{"formula": "ZnNi2Nb", "sg": "Fm-3m, #225", "xc": "r2SCAN", "mean atomic volume [Å³ per atom]": 12.9}
{"formula": "Na3CuFe2O6", "sg": "P-3m1", "xc": "r²SCAN+U", "mean atomic volume [Å³ per atom]": 10.4}
{"formula": "MnSrO2", "sg": "Cmcm, #63", "xc": "r2SCAN", "theoretical density [g/cm^3]": 5.20, "energy above the lowest-energy combination of other phases [meV per atom]": 51, "cohesive energy per atom [eV atom⁻¹]": 5.11}
{"formula": "Rh2NiMgB", "sg": "P4/mbm, #127", "case": "double counting: fixed, kelvin: 600", "xc": "PBEsol+DMFT at 600 K with a fixed double counting, paramagnetic", "γ_DMFT per f.u. [mJ/(mol K²)]": 19.3}
{"formula": "manganese silicon phosphide (MnSiP2)", "sg": "I-42d, #122", "xc": "r2SCAN", "calculated band gap [eV]": 1.35}
{"formula": "AlRbCl4", "sg": "Pnma, #62", "xc": "r2SCAN", "formation energy [eV atom⁻¹]": -2.05}
{"formula": "LiBO2", "sg": "I-42d", "case": "element: Li, temperature: 1000, vacancies: 2", "xc": "PET-MAD, by classical dynamics", "log10 of the Li tracer diffusion coefficient (or its upper bound) at 1000 K with 2% Li vacancies, from MD with a universal interatomic potential [cm²/s]": -5.68, "log₁₀ Li-ion conductivity (or upper bound) at 1000 K with 2% Li vacancies from MD with a universal interatomic potential [S/cm]": -0.55, "Arrhenius barrier E_act for Li diffusion at a vacancy fraction of 2% on Li sites, by MD with a universal ML force field [eV]": 0.26}
{"formula": "SnRbClF2", "sg": "Cmc21, #36", "xc": "HSE06", "formation energy [eV atom⁻¹]": -2.21}
{"formula": "LaNi3Mn4O12", "sg": "P1", "xc": "r2SCAN", "remark": "the magnetic order is undecided", "largest local moment [Bohr magnetons]": 2.64, "spontaneous magnetization [T]": 0.00, "lowest energy among non-FM spin configurations, referenced to FM [meV per magnetic atom]": -74.2}
{"formula": "VCs2F4", "sg": "I4/mmm, #139", "xc": "r²SCAN+U", "formation energy [eV atom⁻¹]": -3.02}
{"formula": "VLiCl3", "sg": "P6322, #182", "case": "transition: Néel", "xc": "r²SCAN+U+rVV10 fit to orders, mean field", "MFA antiferromagnetic transition temperature T_N by energy-mapping analysis [K]": 568}
{"formula": "iron germanide (FeGe)", "sg": "I-4m2, #119", "case": "non-spin-polarized", "xc": "r2SCAN", "theoretical density [g/cm^3]": 7.72, "cohesive energy per atom [eV atom⁻¹]": 3.39, "electronic DOS g(E_F) [per eV per atom]": 2.241}